Simulation summary

* SiF* + H* → HF* + Si* on Ir(111): RPBE//rev-vdW-DF2 (remark: not checked against measurements) reaction energy E_rxn, non-interacting separate adsorbates 1.92 eV
* the reaction CH* → C* + H* on W(110): rev-vdW-DF2 (remark: not checked against measurements) reaction energy E_rxn, non-interacting separate adsorbates 0.11 eV
* InGaZnO4 [P2/m], chromium incorporated on the gallium sublattice, Ga and Zn ordered in rows, charge +1, spin 1, about Cs symmetry, nucleus: Zn with 4 O at 1.96 to 2.01 Å, 3.23 Å from the atom with the most spin, mean of 2 alike: HSE quadrupole coupling constant of ⁶⁷Zn -7.22 MHz, EFG asymmetry (Vxx − Vyy)/Vzz 0.50, Voronoi atomic spin population ρ 0.003 electrons, l = 0 projected spin population in the atom's PAW sphere 0.001 electrons, p-projected spin magnetization within the atom's PAW sphere 0.001 electrons
* bare Cu(111), ordered monolayer of the thiol C6H5F9S (R-SH → RS* + ½ H2, R = 1H,1H,2H,2H-perfluorohexyl), 3.64 molecules per nm², 2 per cell: optB88-vdW on rev-vdW-DF2 geometries (remark: not checked against measurements; noisy by about 0.05 eV) bare-substrate work function 5.06 eV
* bare NiAl(110), C atom (bonded to 3 H and N; C-N 1.47 Å; one of 6 alike) of intact adsorbed Ti(NMe2)4, coverage 1.08 per nm²: r2SCAN ΔSCF on r2SCAN+rVV10 geometries (remark: not checked against measurements) C 1s core-electron binding energy shift (ΔCEBE) referenced to C attached to 3 H and one N in gaseous Ti(N(CH3)2)4 after addition of the work function of the surface without adsorbates -0.65 eV, initial-state part of the C 1s shift (relative to C bonded to 3 H and N in gaseous Ti(NMe2)4, after adding the adsorbate-free surface's work function) 1.33 eV, final-state (screening) part of the C 1s shift (relative to C bonded to 3 H and N in gaseous Ti(NMe2)4, after adding the adsorbate-free surface's work function) -1.98 eV
* β-Ga2O3 [C2/m], As on O's site, charge +2, spin 1/2, on the O site with 3 Ga at a mean 1.91 Å, about C1 symmetry, nucleus: Ga with 5 O at 1.91 to 2.07 Å and 1 As at 2.48 Å, 2.48 Å from the atom with the most spin: r2SCAN on HSE06 geometries (remark: this charge is never the stable one; the isotropic part lacks core polarization; in a test radical the isotropic part was over 25% off the all-electron value) isotropic hf interaction constant a of ⁶⁹Ga 212 MHz, anisotropic part (A∥ − a_iso)/2 of the ⁶⁹Ga hyperfine interaction 18.1 MHz
* diamond cubic Si [Fd-3m], interstitial Os, charge 0, spin 1, about Td symmetry, nucleus: Si with 4 Si at 2.35 to 2.36 Å, 8.17 Å from the atom with the most spin, mean of 12 alike: HSE Voronoi atomic spin population ρ 0.003 electrons, p-projected spin magnetization within the atom's PAW sphere 0.001 electrons
* BC adsorbed on the Ni/Si-terminated NiSi(111) surface: rev-vdW-DF2 smallest bond length between B of the adsorbate and Si of the surface 2.01 Å, smallest bond length between B of the adsorbate and Ni of the surface 2.28 Å, smallest bond length between C of the adsorbate and Si of the surface 1.83 Å, smallest bond length between C of the adsorbate and Ni of the surface 2.10 Å, B–C bond length in the adsorbate 1.52 Å
* gas-phase dissociative electron attachment e⁻ + GeH3Et → GeH3⁻ + C2H5: ωB97M-V//ωB97X-D3(BJ) (remark: not checked against measurements) 0 K thermochemical threshold energy 1.51 eV
* a-In-Ga-O (cation ratio In:Ga = 3:1), In atom (bonded to 5 O; 3.69 Å from the defect) at an O vacancy (charge 0; the missing O was bonded to 3 In; nearest metals In at 1.7 Å, In at 2.0 Å, In at 2.1 Å, In at 3.7 Å and In at 3.7 Å): LAK on r2SCAN geometries (remark: such values missed their lab check, which had only other elements; a learned potential made the glass; the structure isn't a minimum in HSE06; it may ionize in a larger cell) nuclear quadrupole interaction constant C_Q(¹¹⁵In) -254 MHz
* amorphous In-Ga-Zn oxide (In:Ga:Zn = 1:3:2), O atom (bonded to 1 In, 2 Ga and 1 Zn at 1.94 to 2.10 Å), defect-free, quenched sample 3: LAK on r2SCAN geometries (remark: such values missed their lab check; a learned potential made the glass) NQCC C_Q for ¹⁷O -1.68 MHz
* free-standing (101) slab of tetragonal (P42/nmc) HfO2 with 5 cation layers, indexed on a 3.6 × 3.6 × 5.2 Å cell, with 4 × (O replaced by 2 F) on each face per 45 Å² cell: LDA on r2SCAN+rVV10 geometries (remark: not checked against measurements; it may have no barrier to the lower form; only metastable) γ_surf (mean of both faces, relative to the crystal and free HF and H2O at 0 K) -0.96 J m-2, E − E_ref (ref.: bulk monoclinic P21/c with isolated HF and H2O at 0 K) -153.3 meV per cation, reaction energy ΔEr of the pristine film with HF, releasing H2O, per O replaced by 2 F (negative if favourable) -1.700 eV, absolute vacuum-level difference between the two surfaces 0.00 eV
* (0001) face of ruthenium with 25% of its hcp hollows filled by oxygen in a 2×2 superstructure, C atom (in C9H9O3Ru; bonded to O and Ru) of the adsorbed product of the step Ru(dmbd)(CO)3 → C9H9O3Ru* + H* (Ru(dmbd)(CO)3 dissociates at a C-H bond of one of the diene's methyls; dmbd = 2,3-dimethylbutadiene), coverage 0.99 per nm²: PBEsol ΔSCF on r2SCAN+rVV10 geometries (remark: its lab check passed, but had no case like this; the product may have lower forms) EB(C 1s) (EF = 0, calibrated to one experimental line) 286.75 eV
* OH- and NH-terminated β-Si3N4(0001) (6.0 OH/nm², 6.0 NH/nm²), reaction N-H* + hexyne → N-(hexyne·H)* (hexyne = 3-hexyne), 1.50 nm² cell, gas at 10 Pa: transition-state theory on ωB97M-V//r2SCAN+rVV10 (remark: r2SCAN+rVV10 missed its lab check on sticking probabilities; a higher saddle may lie on the way; an unconfirmed saddle; the slab has a lower form; with estimated vibrations) log10 of the site-normalized net reaction rate in s⁻¹ at 150 °C, with competing channels neglected -39.6, log10 of the site-normalized net reaction rate in s⁻¹ at 250 °C, with competing channels neglected -32.1, log10 of the site-normalized net reaction rate in s⁻¹ at 350 °C, with competing channels neglected -26.9, log10 of the site-normalized net reaction rate in s⁻¹ at 450 °C, with competing channels neglected -23.2
* a-SiO2 (4.1 OH/nm²), reaction toluidine → C7H8N* + H* (by N-H scission, opening one of the surface's Si-O bonds; toluidine = p-toluidine), 1.45 nm² cell, gas at 10 Pa: transition-state theory on optB88-vdW//r2SCAN+rVV10 (remark: r2SCAN+rVV10 missed its lab check on sticking probabilities; one patch of a glass that a learned potential made; the slab has a lower form; with estimated vibrations) decadic logarithm of the rate coefficient in s⁻¹ for reaction out of the adsorbed state at 250 °C -1.6
* a-Ga-Zn-O (cation ratio Ga:Zn = 5:1), Ga atom (with a share of the trapped electrons; neighbours O at 1.88, 1.91 and 2.01 Å; nearest metal Ga at 2.64 Å; 1.57 Å from the defect) at an O vacancy (charge 0; the missing O was bonded to 3 Ga; nearest metals Ga at 1.6 Å, Ga at 1.6 Å, Ga at 2.3 Å, Ga at 3.3 Å and Ga at 3.7 Å): r²SCAN (remark: not checked against measurements; a learned potential made the glass; with the core hole its sign may differ) Ga 1s binding energy shift in the initial-state approximation, relative to the Ga mean in the pristine film 0.09 eV, initial-state ΔBE(Ga 1s) vs. the same atom without the defect 0.13 eV
* FeB-type TiSi [Pnma]: r2SCAN + Boltzmann transport (remark: this method missed its lab check) ρa(295 K), phonon-limited 20.9 μΩ cm, phonon-limited electrical resistivity along b at 295 K 20.2 μΩ cm, ρph along the c axis at 295 K 20.3 μΩ cm, orientationally averaged phonon-limited resistivity at 295 K 20.5 μΩ cm
* first transition state in the aqueous cleavage of the Si-N bond of Si(OH)2-NH in the ring Si(OH)2NH(SiH2NH)3 (a cluster model of silicon nitride) by H3PO4, 3 further explicit waters, etchant at 1 mol/L, associative path; at this point: Si-O forms: B3LYP-D4/C-PCM r(Si–N_leaving) 1.876 Å, magnitude of the imaginary frequency ν‡ 85 cm-1, forming Si–O bond distance 2.468 Å, angle between the incoming and leaving groups at the reaction center 174 degrees
* ionization equilibrium [MoO2(O2)(OH)]⁻ ⇌ H⁺ + [MoO3(O2)]²⁻ in water, ligand, in any protonation state: peroxide: r2SCAN-D4/SMD//B3LYP-D4 with 12 explicit outer waters (remark: the same calculation in ωB97M-V/SMD missed its lab check; the method's mean absolute error on like measurements is 2.6 log units) acid dissociation exponent at 25 °C 5.9
* the gas-phase reaction PH2(NHMe) → PH + MeNH2: CCSD(T)//PBE0-D3(BJ) (remark: not checked against measurements; the products need a change of spin) ΔH‡_298K for a single step 230.5 kJ/mol
* amorphous Ga-Zn oxide (Ga:Zn = 1:5), Ga atom (bonded to 4 O at 1.83 to 1.90 Å) (the higher in coupling of 2 such), defect-free, quenched sample 2: r2SCAN with semicore states (remark: such values missed their lab check; a learned potential made the glass) C_Q(⁷¹Ga) 11.4 MHz
* gaseous YF2: PBE0-D3(BJ) dipole moment 2.72 D, E_HOMO -4.76 eV, calculated HOMO/LUMO gap, ΔEH-L 2.53 eV, vibrational zero-point energy 8.0 kJ/mol, S⦵(298 K) 287 J/(mol K), harmonic vibrational frequency of the most intense IR band 599 cm-1
* pre-reaction adduct of CH3C(O)OH with the OSiH2OSiH2OSiH2OSiH2 ring en route to CH3C(O)OSiH2OSiH2OSiH2OSiH2OH in the gas phase, singlet; second reactant: a molecular model of a siloxane ring of four Si; surface modeled: silica: r2SCAN-D4//ωB97X-D3(BJ) (remark: not checked against measurements) enthalpy relative to the separated reactants at 298 K -35.5 kJ/mol
* gas-phase reaction OsCp2 + H2O → OsCp(OH) + CpH: transition-state theory on PBE0-D3(BJ) (remark: not checked against measurements; the saddle lies below the separated products; the barrier from the reactants' complex may be much higher) log10(k_obs/s⁻¹) under pseudo-first-order conditions, 100 Pa co-reactant, 200 °C -19.7, log10(k_obs/s⁻¹) under pseudo-first-order conditions, 100 Pa co-reactant, 300 °C -15.7, log10(k_obs/s⁻¹) under pseudo-first-order conditions, 100 Pa co-reactant, 400 °C -12.8